Simulation summary

[r2SCAN+U] V3(PO4)4 (P21/c, no. 14): energy of formation = -2.45 eV per atom
[r2SCAN+rVV10] Cs2K3TlI6 (C2/m, no. 12): energy of formation = -1.54 eV per atom
[r²SCAN] ScNi2Ge (P63/mmc): energy of formation = -0.64 eV per atom
[r2SCAN+U] CuMnAu2O6 (C2/c): energy of formation = -0.71 eV per atom
[r²SCAN] Sr2LaNi4Ga2 (C2/m, no. 12): energy of formation = -0.32 eV per atom
[r²SCAN] SrAgAuZn (R3m, no. 160): energy of formation = -0.43 eV per atom
[r²SCAN] Hf3ZrN4 (Pm-3m, no. 221): energy of formation = -1.89 eV per atom
[r²SCAN] SrRhF6 (R-3, no. 148): energy of formation = -2.72 eV per atom
[r²SCAN] Fr4TcO5 (I4): energy of formation = -1.60 eV per atom
[r²SCAN] La2Ir2In3 (C2/m, no. 12): energy of formation = -0.68 eV per atom
[r²SCAN] Sr6Sn2Ge (P-62m, no. 189): energy of formation = -0.68 eV per atom
[r2SCAN+rVV10] K2UAsS5 (Cmc21, no. 36): energy of formation = -1.16 eV per atom
[r²SCAN] Ag2Cr2SbS6 (C2/m, no. 12): energy of formation = -0.58 eV per atom
[r²SCAN] Sr3BiO6 (P21/c, no. 14): energy of formation = -2.19 eV per atom
[r²SCAN] La4MgZn2Ga (R-3m, no. 166): energy of formation = -0.34 eV per atom
[r²SCAN] Ac3CrN5 (I4/mcm, no. 140): energy of formation = -1.32 eV per atom